DFT results

r²SCAN molecular dynamics gives the recoil ejection of O from the surface of aluminum (110) (clean starting surface, added oxygen coverage 8.9 nm⁻²) (PKA: outermost O with 2 O–Al bonds to the surface, E$_{PKA}$ = 11.0 eV, direction: outward normal, cell: 0.90 nm², temperature: 0 K, one trajectory) an E$_⊥$(O) at t = 4.78 fs of 9.56 eV, an E$_⊥$(O) at t = 10.17 fs of 6.58 eV, an E$_⊥$(O) at t = 15.67 fs of 4.30 eV, an E$_⊥$(O) at t = 23.82 fs of 2.80 eV, an E$_⊥$(O) at t = 33.53 fs of 1.90 eV and an E$_⊥$(O) at t = 45 fs of 1.21 eV.
r²SCAN molecular dynamics predicts that the recoil ejection of O from the surface of fluorinated bixbyite Y2O3(111), with 9.3 F per nm² (one trajectory with 10.97 eV imparted along the outward normal to O lying 0.35 Å below the uppermost atom and held to the surface by 3 O-Y bonds, 1.94 nm² surface cell at 0 K) has an E$_⊥$(O) at t = 4.75 fs of 9.92 eV, an E$_⊥$(O) at t = 9.96 fs of 7.48 eV, an E$_⊥$(O) at t = 15.02 fs of 5.30 eV, an E$_⊥$(O) at t = 22.42 fs of 3.48 eV, an E$_⊥$(O) at t = 31.33 fs of 2.57 eV and an E$_⊥$(O) at t = 39.61 fs of 2.17 eV.